First-principles data

Formula & Case & Method & Remark & C_Q (e²qQ/h) of ¹⁷O [MHz] \\
\hline
amorphous InGaZnO4 (cooled at 3 K/ps) & O atom (bonded to 2 In, 1 Ga and 1 Zn; 3.19 Å from the defect) at interstitial H (charge +1; as a hydroxyl; nearest metals Ga at 2.3 Å, Ga at 2.4 Å, In at 2.6 Å, Ga at 3.0 Å and Ga at 3.0 Å) & LAK on r²SCAN geometries & such values missed their lab check; a learned potential made the glass & 2.76 \\